Calculated properties

Crystal; Space group; Theory; Remark; Highest zone-center phonon frequency [cm⁻¹]
PbSn₄Se₅; C2/m; PET-MAD-S 1.6 (machine-learned potential); without LO-TO splitting; 139
Hg₂Cd₄SeTe₅; P3m1; DFT (r2SCAN); without LO-TO splitting; 180
Hf₂V₂C₃; I4/mmm; DFT (PBEsol); without LO-TO splitting; 814
CuIn₃P₂Se₂; P-4m2; DFT (PBEsol); without LO-TO splitting; 322